Computed values

Crystal & Space group & System & measured & Method & Remark & Result \\
\hline
Ba$_2$O & P4/nmm & - & - & r2SCAN+rVV10 & - & shear modulus 7 GPa; Young's modulus 19 GPa \\
Pd$_5$Bi & C2/m & - & - & r²SCAN & - & net moment 0.00 μB per atom \\
Cs2Ba14Ti2O17 & P4/nmm & - & - & r2SCAN+rVV10 & - & volume 26.0 Å³ per atom \\
BiIr2O6 & P-31m & - & - & HSE06 & - & computed least direct gap 0.81 eV \\
HgAsP & R3m & (0001) slab & - & r2SCAN+rVV10 & from the mean of two unlike faces & semilocal electron affinity 4.52 eV; semilocal ionisation energy 5.10 eV \\
HfTaN & P4/nmm & - & - & r²SCAN & - & shear modulus 124 GPa; Young's modulus 317 GPa \\
Nd(HF)(BF$_4$)$_2$F & P2$_1$/m & - & - & HSE06 & 4f levels left out & computed least direct gap 10.08 eV; computed band gap with spin-orbit coupling 10.05 eV \\
Y$_2$Pd$_6$B & Fm$\bar{3}$m & (331) slab & - & r²SCAN & - & surface energy 1.49 J/m² \\
PbTi8Si15O48 & P1 & - & - & r2SCANh & - & energy of formation -3.02 eV per atom \\
SrBi$_3$ & Pm$\bar{3}$m & - & - & r²SCAN & - & bulk modulus 46 GPa \\
MgPt$_2$Sn$_3$ & P4$_2$/mcm & (101) slab & - & r²SCAN & - & surface energy 0.86 J/m² \\
tau4-FeAl$_3$Si$_2$ & Pbcn & - & - & r²SCAN & - & shear modulus 89 GPa; Young's modulus 215 GPa \\
B$_3$AsP$_2$ & Cc & - & - & r²SCAN & - & density 3.81 g/cm³; energy above competing phases 16 meV/atom; cohesive energy 5.04 eV/atom \\
MgHfO$_3$ & R$\bar{3}$ & (10$\bar{1}$7) slab & - & r²SCAN & - & surface energy 1.15 J/m² \\
Al$_3$W$_4$N$_8$ & P6$_3$/mmc & (10$\bar{1}$2) slab & - & r²SCAN & - & surface energy 2.09 J/m² \\
In$_8$Ga$_6$AlMoF$_{32}$ & P2/m & - & - & r2SCANh & - & density 4.50 g/cm³; energy above competing phases 65 meV/atom \\
CuGa$_2$O$_3$(OH) & P2$_1$/m & - & - & r2SCAN+D4 & - & net moment 0.00 μB per atom \\
HfAgAsO & P4/nmm & - & - & r²SCAN & - & energy of formation -1.53 eV per atom \\
HgSnF$_6$ & R$\bar{3}$ & - & - & evGW0 & - & computed band gap 6.64 eV \\
KBaMn$_3$As$_3$ & P4/nmm & - & - & r2SCAN+rVV10 & - & mean surface energy of the equilibrium shape 0.43 J/m²; share of the equilibrium shape on its main form of face 70 %; flatness of the equilibrium shape 4.6; elongation of the equilibrium shape 1; sphericity of the equilibrium shape 0.63; formation energy of a 5 nm particle -0.755 eV per atom \\
KTa$_{14}$Nb$_4$Se$_4$ & P4/mmm & - & - & r²SCAN & - & bulk modulus 85 GPa \\
Li$_7$ZnP & P3m1 & - & - & r²SCAN & - & bulk modulus 31 GPa \\
Mg3ZnTe4 & Pmn21 & (010) surface & - & band alignment (HSE06, as a correction to r2SCAN+rVV10) & - & margin for making hydrogen at pH 7 by HSE06 0.78 eV; margin for making oxygen at pH 7 by HSE06 1.03 eV; limiting margin for splitting neutral water by HSE06 at the most stable face 0.78 eV \\
La2Y3Ge3 & P63/mcm & (11-22) surface & - & r²SCAN & - & surface energy 1.02 J/m² \\
MgP$_4$O$_{11}$ & P$\bar{1}$ & - & - & r2SCAN+rVV10 & - & density 2.62 g/cm³; energy above competing phases 11 meV/atom; cohesive energy 5.38 eV/atom \\
Co12Ni9Te4 & Pmm2 & - & - & r²SCAN & the magnetic order is undecided & largest atomic moment 2.07 μB; magnetisation 0.93 T; size of the spin polarisation at Fermi level 37 %; lead of parallel spins over the best other order 1 meV per magnetic atom \\
Mg$_3$Pt$_5$B & P$\bar{6}$2m & (21$\bar{3}$1) slab & - & r²SCAN & - & surface energy 1.62 J/m² \\
Mg$_2$HgCdS$_4$ & I$\bar{4}$2m & - & - & HSE06 & - & computed least direct gap 2.59 eV; density 4.21 g/cm³; energy above competing phases 14 meV/atom \\
quartz (SiO$_2$) & P3$_2$21 & - & density 2.7 g/cm³ (quartz, 298 K) & PBEsol & - & density 2.59 g/cm³ \\
K$_5$Nb$_{12}$O$_{32}$ & P2/m & - & - & r²SCAN & - & energy of formation -2.82 eV per atom \\
Ca$_5$N$_3$ & C2/c & - & - & r2SCAN+rVV10 & the magnetic order is undecided & largest atomic moment 0.05 μB; magnetisation 0.05 T; size of the spin polarisation at Fermi level 49 % \\
ZnBe$_3$Te$_4$ & P3m1 & (11$\bar{2}$0) slab & - & r2SCAN+rVV10 & - & surface energy 0.43 J/m² \\